Computed values

| Compound | Space group | Functional | Result |
|---|---|---|---|
| orthorhombic CaZn$_{2}$O$_{3}$ | Cmc2$_{1}$, No. 36 | r2SCAN meta-GGA | volume 13.3 Å³ per atom |
| trigonal Li$_{4}$MnTe$_{3}$ | P-3m1, No. 164 | r2SCAN+rVV10 | gain of the lowest order found, collinear or not, over the try's own 8.4 meV per magnetic atom; gain of a non-collinear order with the crystal held 7.0 meV per magnetic atom; angle between the nearest spins that lie on no one line 120 °; gain of a non-collinear order over the lowest collinear one 6.6 meV per magnetic atom; gain of a non-coplanar order over the lowest flat or collinear one 0.0 meV per magnetic atom; lead of the lowest order, collinear or not, over parallel spins 68 meV per magnetic atom |